CuMnCl3I (P1) | DFT-PBEsol | enthalpy of formation: -0.69 eV/atom
Ba₇Bi₃N₂ (I4/mmm) | PET-MAD-S 1.6 (machine-learned potential) | enthalpy of formation: -1.02 eV/atom